DFT results

optB86b-vdW on r²SCAN geometries run on rhodium aluminide [Pm-3m, cubic], vacancy-mediated migration of palladium, on the Al sublattice, in a pair with one Al vacancy (remark: not checked against measurements; may not be converged with the cell's size) finished: Eb(solute–vacancy), with Eb > 0 for attraction = -0.18 eV
DFT (r2SCAN) run on RuTi [Pm-3m, cubic], vacancy-mediated migration of magnesium, on the Ru sublattice, in a pair with one Ru vacancy (remark: not checked against measurements) finished: Eb(solute–vacancy), with Eb > 0 for attraction = 0.08 eV
RPBE on r²SCAN geometries run on Pd2Si [P-62m], Ni migration by the vacancy mechanism, on Pd's site, paired with a vacancy of Pd (remark: not checked against measurements) finished: Eb(solute–vacancy), with Eb > 0 for attraction = 0.05 eV